Calculated properties

| Compound | Symmetry | Method | Volume [Å³ per atom] |
|---|---|---|---|
| rhombohedral CaMgN | R-3m | r²SCAN+rVV10 | 17.1 |
| tetragonal ZrCuGeP | P4/nmm | r2SCAN | 15.7 |